amorphous InGaZnO4, O atom (bonded to 1 In, 1 Ga and 2 Zn at 1.91 to 2.25 Å), defect-free, melt-quenched sample 4; r²SCAN with semicore states (remark: such values missed their lab check; a learned potential made the glass); nuclear quadrupole coupling constant C_Q of ¹⁷O: 3.35 MHz